Calculated properties

| Formula | Space group | System | Functional | Remark | Result |
|---|---|---|---|---|---|
| triclinic magnesium bismuth oxide MgBi4O8 | #2 | - | TM | - | strong optical absorption onset E_onset at 10 μm⁻¹ 1.739 eV; R(589 nm) 20.64 %; n at 589 nm 2.501; k (589 nm) 0.591; n at 193 nm 1.799; k (193 nm) 1.614 |
| orthorhombic plutonium ruthenium silicide PuRu2Si2 | #69 | +1.2% biaxial strain parallel to (001) | PBEsol | not the ground state | net spin moment 0.00 μB per atom |